With DFT-r2SCAN, we obtain for CoAl6 (space group Cmcm) an ω_max(Γ) without LO-TO splitting of 460 cm-1, a lowest optical phonon frequency of 73 cm-1 and a root mean square phonon frequency ω_rms of 263 cm-1.